amorphous InGaZnO_x (In/Ga/Zn molar ratio 5/1/6), O atom (bonded to 3 In and 1 Zn; 2.53 Å from the defect) at interstitial H (charge -1; as a hydroxyl; nearest metals In at 2.2 Å, Zn at 2.4 Å, Zn at 2.5 Å, In at 2.5 Å and In at 2.9 Å) by DFT-r2SCAN (remark: not checked against measurements; a learned potential made the glass; metals trap two of the electrons, and in HSE06 such forms are almost never as stable as charge +1; includes a lasting rearrangement of the glass; without the cell's charged background, about 0.2 eV higher per unit of positive charge; with the core hole its sign may differ) → initial-state contribution to the O 1s binding energy shift from the average over O atoms in the defect-free film 0.22 eV, O 1s binding energy shift in the initial-state approximation, relative to the same atom without the defect -0.19 eV
Al on Ga's site near the interface of amorphous SiO2 on amorphous InGaZnO4 (model 2), 2.3 Å into the amorphous InGaZnO4 from interface 1 by HISS (remark: one site in one model; shallow levels aren't counted) → q for E_VBM ≤ EF ≤ E_CBM in a-InGaZnO4 0.00 e
clean (110)-oriented NiAl surface, C atom (bonded to N and 3 C) of intact adsorbed tBuNH2, 1.08 nm⁻² coverage by RPBE ΔSCF on r²SCAN+rVV10 geometries (remark: not checked against measurements; the hole is probably overscreened in this small cell) → core-level C 1s binding-energy shift (relative to C bonded to N and 3 C in gaseous tBuNH2, after adding the adsorbate-free surface's work function) -0.10 eV
cubic Au (Fm-3m), Ir_Au at the ISF on the (111) plane by r²SCAN (VASP) (remark: not checked against measurements) → segregation energy at the site closest to the fault plane (negative = bound) 0.099 eV, minimum segregation energy among sites near the fault, negative if attractive 0.008 eV
Hf (P63/mmc), N migration by the interstitial mechanism, at the highest saddle for diffusion in three dimensions, N next to 3 Hf by DFT-r2SCAN → shortest N-Hf interatomic distance 1.99 Å, N offset from the nearest ideal Hf position 1.78 Å, jump length λ of the nitrogen atom 2.23 Å
trigonal Pt2Al3 (P-3m1), substitutional C (C_Al) in the off-centre configuration, 2d Wyckoff site of Al by DFT-r2SCAN (remark: not checked against measurements) → relative formation energy of C (most stable site = 0) under extreme Pt-rich conditions, at which a native defect forms at no energy cost 0.67 eV, relative formation energy of C (most stable site = 0) under extreme Al-rich conditions, at which a native defect forms at no energy cost 4.10 eV, defect formation energy relative to the lowest-energy C site, with chemical potentials halfway between their extremes 1.94 eV
rhombohedral AlF3, substitutional copper impurity at the aluminum site by r²SCAN with HSE06 band edges (remark: such peaks were too low in GaN; this method missed its lab check on levels) → PL peak position for radiative electron capture by the 0 charge state 4.53 eV
gaseous Rh(iPr-amd), name: (N,N'-diisopropylacetamidinato)rhodium by ωB97M-V//ωB97X-D3(BJ) (remark: not checked against measurements; a ground state's spin is unsure) → anion vertical electron detachment energy (VEDE) 0.44 eV
Ag (Fm-3m), step along [1-10] on the (110) surface, unreconstructed, one layer high, from the vicinal (7 7 -1) surface with terraces 14.2 Å wide by RPBE on rescaled PBEsol geometries (remark: rough, as it depends on the slab's thickness; such dipoles came out smaller than the few measured ones) → step dipole moment per repeat unit (positive when it reduces the work function) -0.010 D
the aqueous reaction HF + GeH(GeH3)2(SiH3) → GeHF(GeH3)(SiH3) + GeH4, undissociated molecules at 1 mol/L in pure water, no explicit solvent by DLPNO-CCSD(T)/CBS//B3LYP-D4 plus ωB97M-V/SMD solvation (remark: checked against only a few measurements; the continuum hydrates HF too weakly) → Gibbs free energy of reaction at 25 °C -2.2 kJ mol⁻¹
InGaZnO4 in a low-density amorphous state at 4.75 g/cm³, O atom (of a hydroxyl; neighbours Zn at 1.96 Å (which has 4 O), Zn at 2.02 Å (4 O), In at 2.52 Å (5 O); H at 0.963 Å; 0.96 Å from the defect) at interstitial H (charge +1; as a hydroxyl; nearest metals Zn at 2.6 Å, Zn at 2.6 Å and In at 3.1 Å) by r²SCAN with a full core hole (remark: such values missed their lab check; a learned potential made the glass) → oxygen K-edge absorption threshold shift ΔE relative to the same atom in the absence of the defect 2.39 eV, centre-of-gravity shift of the O K-edge absorption spectrum with respect to the same atom in the defect-free cell 0.57 eV
cubic RuAl (Pm-3m), substitutional magnesium impurity at the aluminum site by DFT-PBEsol (remark: not checked against measurements) → relative formation energy of Mg (most stable site = 0) under extreme Ru-rich conditions, at which a native defect forms at no energy cost 0.00 eV, relative formation energy of Mg (most stable site = 0) under extreme Al-rich conditions, at which a native defect forms at no energy cost 1.21 eV, defect formation energy relative to the lowest-energy Mg site, with chemical potentials halfway between their extremes 0.07 eV